Calculated properties

## single Ru adatom at an A step (with a square microfacet), with Sb in every third site of its edge, of Ru(0001)
transition-state theory on RPBE with PBEsol's prefactor results
remark: the same calculation in r2SCAN+rVV10 missed its lab check on barriers; the adatom is metastable, as it's lower once it enters or rearranges the surface; functionals disagree on its spin; the added element's arrangement is assumed; the prefactor is assumed, and may be tenfold off
exchange rate per path for step descent at 25 °C: 740000 s⁻¹
exchange rate per path for step descent at 100 °C: 1.6e+07 s⁻¹
exchange rate per path for step descent at 250 °C: 5.3e+08 s⁻¹
exchange rate per path for step descent at 400 °C: 3.7e+09 s⁻¹

## amorphous SiO2 with 4.1 OH per nm², reaction O-H* + SiMe3(NMe2) → O-SiMe3* + HNMe2 (first ligand exchange), 1.45 nm² cell
ωB97M-V//r²SCAN+rVV10 results
remark: r2SCAN+rVV10 missed its lab check on barriers; a barrierless path may exist; a higher saddle may lie on the way; one patch of a glass that a learned potential made; the saddle covers only a later part of the step
forward barrier from the beginning of the reaction path: 0.68 eV
ΔE_TS with reactants at infinite separation as reference: -0.68 eV
backward barrier from the adsorbed products: 0.86 eV
overall energy barrier including desorption (largest rise from any state to a later one): 0.68 eV

## tungsten disilicide in I4/mmm, isolated [001] nanowire with a diameter of 0.44 nm, made, 9-atom W3Si6 repeat unit
r2SCAN meta-GGA results
N_broken/N_bulk for bonds no longer than 3.13 Å in the ideal cut: 53 %
ratio of undercoordinated to total atoms N_uc/N_tot for the ideal bulk truncation: 100 %

## InGaZnO4 (amorphous, low density, 4.75 g/cm³), Ga atom (bonded to 4 O at 1.83 to 1.89 Å), undefected host, quenched structure no. 6
r2SCAN meta-GGA results
remark: such values missed their lab check; a learned potential made the glass
C_Q(⁷¹Ga): -18.2 MHz
η_Q: 0.77

## fluorinated m-HfO2(-111), F areal density 18.3 × 10¹⁴ cm⁻², reaction Hf(acac)3* + F* + Hacac(g) → Hf(acac)4* + HF(g) at a top Hf atom (originally bonded to already come out onto the surface, 6.3 Å from its site, and has 6 F), surface: rebuilt, cell area: 1.31 nm²
rev-vdW-DF2//r²SCAN+rVV10 results
remark: not checked against measurements; a state may be metastable; crowded by its periodic images; the surface has many rebuilt forms, and lower ones may exist; the surface is metastable, as it has a lower form
ΔE of ligand uptake: 0.79 eV

## single gas-phase pair of neutral Y and Ag atoms, pair energy minus the sum of the isolated-atom energies, lowest state found
scalar-relativistic ωB97M-V results
remark: not checked against measurements
interaction energy at a separation of 2.2 Å: 0.217 eV
interaction energy at a separation of 2.4 Å: -0.853 eV

## monoclinic (P21/c) ZrO2 with Y on 6.25% of the cation sites, Ga on 6.25% of the cation sites and compensating vacancies on 3.12% of the O sites, stress-free, one quasi-random Zr28Y2Ga2O62 cell
HSE06 hybrid DFT results
remark: not checked against measurements
computed band gap (counting any defect levels): 5.24 eV

## the aqueous half-reaction [RuF4(H2O)2]⁻ + e⁻ ⇌ [RuF4(H2O)2]²⁻
ωB97M-V/SMD//B3LYP-D4 with 12 explicit outer waters results
remark: the method's mean absolute error on like measurements is 0.19 V
standard redox potential (vs. SHE): -0.56 V

## AlN(10-10) with adsorbed NH2 (one per top Al) and H (one per top N), reaction N-AlEt2* + NH3 + NH3 → N-AlEt(NH2)* + C2H6 + NH3 (co-reactant's ligand exchange; following N-H* + AlEt3 → N-AlEt2* + C2H6; the grafted Al is bonded to one N and one NH2 of the surface), A = 0.93 nm² per surface cell
transition-state theory on r²SCAN+rVV10 results
remark: this method missed its lab check on barriers; a higher saddle may lie on the way; a lower path may exist
lg(k/s⁻¹), adsorbed state → TS, at 100 °C: -11.8
lg(k/s⁻¹), adsorbed state → TS, at 200 °C: -7.1
lg(k/s⁻¹), adsorbed state → TS, at 300 °C: -4.1
lg(k/s⁻¹), adsorbed state → TS, at 400 °C: -2.0

## InGaZnO4 (space group R3m) doped with 3.1×10²¹ cm⁻³ Ta on 25% of the Ga sites, ordered uncharged dopants in a crystal with separate gallium and zinc layers, r2SCAN-optimized lattice of the undoped material, spin-orbit effects ignored
r2SCAN meta-GGA results
remark: not checked against measurements; dopant states pin the Fermi level, so the carrier count is an estimate
mean energy of the second-lowest minority-spin Ta d level in the conduction band (above the valence band edge): 4.90 eV
bottom of the second-lowest minority-spin Ta d level in the conduction band (above the valence band edge): 4.60 eV
top of the second-lowest minority-spin Ta d level in the conduction band (above the valence band edge): 5.35 eV
filling of the second-lowest minority-spin Ta d level in the conduction band: 0.0 %
share on Ta of the second-lowest minority-spin Ta d level in the conduction band: 62 %

## 4H-silicon carbide, substitutional Al on the Si site, h configuration on the Si sublattice, M(q = 0) = 1 μ_B, M(q = -1) = 0 μ_B
HISS results
mass-weighted lattice relaxation ΔQ between the 0 and -1 charge states: 0.88 amu^½ Å
largest shift in atomic position between the relaxed 0 and -1 charge states: 0.09 Å

## non-crystalline In-Zn oxide of metal composition In:Zn = 1:3, O atom (bonded to 1 In and 3 Zn; 3.09 Å from the defect) at interstitial H (charge -1; as H on metal; nearest metals Zn at 1.6 Å, Zn at 1.9 Å, In at 2.7 Å, Zn at 2.9 Å and Zn at 2.9 Å)
LAK on r²SCAN geometries results
remark: such values missed their lab check; a learned potential made the glass; usually not the lowest form at this charge; includes a lasting rearrangement of the glass
¹⁷O quadrupolar coupling constant C_Q: 0.91 MHz

## the gas-phase dissociative electron attachment e⁻ + Zr(OMe)3 → Zr(OMe)2 + OCH3⁻
r²SCAN-D4//ωB97X-D3(BJ) results
remark: not checked against measurements; a ground state's spin is unsure
thermodynamic energy threshold E_thr at 0 K: 3.65 eV

## amorphous mixed oxide of indium, gallium and zinc in the atomic proportions 2:3:1, O atom (bonded to 2 In and 1 Ga; 2.25 Å from the defect) at an O vacancy (charge 0; the missing O was bonded to 2 In, 1 Ga and 1 Zn; nearest metals Ga at 1.6 Å, In at 1.7 Å, Zn at 2.1 Å, In at 2.5 Å and In at 3.5 Å)
LAK on r²SCAN geometries results
remark: such values missed their lab check; a learned potential made the glass
¹⁷O quadrupolar coupling constant C_Q: 4.87 MHz

## an isolated pair of neutral As and Lu atoms, lowest electronic state found, relative to the separate atoms
scalar-relativistic ωB97M-V results
remark: not checked against measurements
interaction energy at a separation of 0.8 Å: 474.5 eV
interaction energy at a separation of 0.9 Å: 290.8 eV
interaction energy at a separation of 1 Å: 183.3 eV
interaction energy at a separation of 1.1 Å: 116.6 eV
interaction energy at a separation of 1.2 Å: 74.44 eV
interaction energy at a separation of 1.3 Å: 47.72 eV

## gas-phase reaction Zr(iPr)Cl3 → ZrHCl3 + propene
transition-state theory on r²SCAN-D4//PBE0-D3(BJ) results
remark: not checked against measurements; the saddle lies below the separated products
lg(k∞/s⁻¹) at T = 200 °C: -0.1
lg(k∞/s⁻¹) at T = 300 °C: 2.2
lg(k∞/s⁻¹) at T = 400 °C: 3.8

## I in place of one Rh atom 2.2 Å below the stepped Rh(211) surface
r²SCAN+rVV10 on rescaled rev-vdW-DF2 geometries results
remark: the same calculation in rev-vdW-DF2 missed its lab check on pure metals; the slab may have a lower magnetic state; metastable, as a structure with a displaced host atom lies over 1 eV lower
I_Rh defect formation energy with chemical potentials fixed by gas-phase HI minus ½ H2 for I and the elemental solid for Rh: 2.19 eV
segregation energy relative to the equivalent site 4.5 Å below the surface (negative if this site is favored): -0.42 eV

## baddeleyite-type hafnium oxide, substitutional Cr on the Hf site, total magnetization (μB): 2 for q = 0, 3 for q = -1
r2SCAN meta-GGA results
remark: the host also self-traps holes; from an extrapolated curve; such barriers missed their lab check, and real ones can be far lower
E_b,p (classical, CC diagram, q = -1 before capture): 0.03 eV

## gas-phase reaction TeCl(NCO) → TeCl + NCO
r²SCAN-D4//PBE0-D3(BJ) results
remark: not checked against measurements; spin-orbit coupling is treated only roughly
reaction enthalpy for bond cleavage at 298 K: 233.8 kJ/mol

## Ni3Si in Pm-3m, r2SCAN structure
HSE06 + Boltzmann transport with a constant relaxation time results
remark: the same calculation in r2SCAN missed its lab check on Hall coefficients for a constant mean free path; the mean Hall coefficient's sign depends on the scattering that is assumed
ordinary R_H at 295 K (low-field limit, negative if electron-like): -15.0 ×10⁻¹⁰ m³/C

## product complex of the gas-phase abstraction Ni(tmeda)Cl2 + OH → Ni(CH3N(CH3)CH2CHN(CH3)CH3)Cl2 + H2O, doublet; tmeda: tetramethylethylenediamine
PW6B95-D3(BJ)//ωB97X-D3(BJ) (ωB97X-V for some structures) results
remark: not checked against measurements; spin-contaminated
ΔH(298 K) relative to separated reactants: -180.9 kJ/mol

## wurtzite Al0.67Sc0.33N(0001) film sandwiched between two Al(111) electrodes under short-circuit boundary conditions, 8 cation planes thick, ordered alloy with zigzag chains of the rarer cation, fcc Al strained to fit the film, abrupt single-domain model, with 1 N added for each outermost cation at its top interface, polarized toward the top interface, planes counted from the interface that the polarization points away from
r²SCAN+rVV10 results
remark: not checked against measurements; an electrode reconstructed
DOS(E_F) of cation plane 1: 0.021 per eV per cation
DOS(E_F) of cation plane 2: 0.0031 per eV per cation
DOS(E_F) of cation plane 3: 0.00045 per eV per cation
DOS(E_F) of cation plane 4: 0.00013 per eV per cation
DOS(E_F) of cation plane 5: 8.2e-05 per eV per cation
DOS(E_F) of cation plane 6: 0.00019 per eV per cation

## aluminum interstitial in hydrogenated SiCN glass, 21 at.% hydrogen, mean of per-cell minimum-energy sites
PBEsol on r²SCAN geometries results
remark: not checked against measurements; the glass is a bond-switching model; the guest binds to a flaw of the glass in some cells; an electronic state is unsure
trap level E_t − E_v (+1/0): 1.03 eV

## zinc-blende cadmium sulfide in F-43m, Zn interstitial defect, under the most favourable growth conditions for the dopant, Δμ_Zn = -0.35 eV relative to the elemental phase
r²SCAN with HSE06 band edges + a hydrogenic model with r²SCAN's band mass results
remark: a lower state may be missing; not checked against measurements
E_f(q = +1, E_F = E_VBM): 0.24 eV
E_f(q = 0, E_F = E_VBM): 2.33 eV

## bare ruthenium(0001) versus amorphous SiO2, OH coverage 4.1 nm⁻², initial uptake of MoCl5 after the inhibitor trimethoxy(propyl)silane (100 Pa; a full layer wherever it stays), at 10 Pa precursor
transition-state theory on rev-vdW-DF2//r²SCAN+rVV10 (no better than guessing on published processes) results
remark: this method missed its lab check on sticking probabilities; first steps on ideal surfaces, not a film's selectivity; one patch of a glass that a learned potential made; the slab has a lower form; this approach missed its lab check on selectivity; uptake on Ru(0001) may be too high; uptake on SiO2 may be too low
log10 of the uptake selectivity for Ru(0001) over SiO2 (ratio of rates) at 250 °C: 2.0
log10 of the uptake selectivity for Ru(0001) over SiO2 (ratio of rates) at 400 °C: 2.5
log10 of the uptake selectivity for Ru(0001) over SiO2 (ratio of rates) at 550 °C: 2.8

## aqueous conversion of [NiCl2(H2O)4]⁺ (octahedral, doublet) to [NiCl2(H2O)3]⁺ (square pyramidal, quartet), balanced with H2O(l)
PBE0-D3(BJ)/SMD//B3LYP-D4 with no outer waters results
remark: not checked against measurements; spin-contaminated
standard Gibbs energy change (ΔG°, 25 °C): 35.5 kJ/mol

## gaseous V(O)Me2⁺, singlet, cation of: dimethyloxovanadium
ωB97X-D3(BJ) results
q_Hirshfeld(V): 0.85 e
q_Hirshfeld(O): -0.17 e
Hirshfeld charge q(CH3) of each methyl ligand: 0.16 e

## the reaction Sc(Me-amd)* → Sc* + Me-amd* on Sc/Si-terminated ScSi(010) (axes c < a < b), Me-amd: N,N'-dimethylacetamidinate
RPBE//rev-vdW-DF2 results
remark: the program warned about an electronic state
activation energy from the adsorbed reactant: 1.24 eV

## pristine Co(0001), ordered monolayer of the amine C18H39N (R-NH2 → RNH2*, R = octadecyl), Γ = 4.76 molecules nm⁻², 1/cell
rev-vdW-DF2 results
number of gauche torsions along the tails, N_g: 0 per cell
average number of bonds to the surface: 1 per molecule
d(N_mol–Co_surf): 2.13 Å

## AlI2(a) → AlI(a) + I(a) on the Cu(111) facet
harmonic transition-state theory on RPBE//rev-vdW-DF2 results
remark: the saddle has no imaginary mode on a rigid slab
log10 of the rate constant of the forward reaction in s⁻¹ at 200 °C: 12.3
log10 of the rate constant of the forward reaction in s⁻¹ at 300 °C: 12.3
log10 of the rate constant of the forward reaction in s⁻¹ at 400 °C: 12.3
log10 of the reverse reaction rate per site in s⁻¹ at unit coverages and 300 °C: 11.3

## AlMe3 adsorbed on amorphous Al2O3 with 7.2 F per nm², coverage 0.90 per nm², reacted: split into AlC2H6 (on F) and CH3 (on Al), 1 Al-C bond opened
RPBE-D3//r²SCAN+rVV10 results
remark: not checked against measurements; one small patch, and a learned potential made the glass; counts from the monomer, though the vapour can be largely dimers; the surface is metastable, as it has a lower form; other products may be lower
reactive adsorption energy E_ads vs. gas-phase adsorbate (more negative = stronger binding): -1.67 eV

## gas-phase dissociative electron attachment e⁻ + PMe2(NEt2) → PMe(NEt2) + CH3⁻
B2GP-PLYP-D3(BJ)//ωB97X-D3(BJ) results
remark: not checked against measurements
thermodynamic energy threshold E_thr at 0 K: 2.89 eV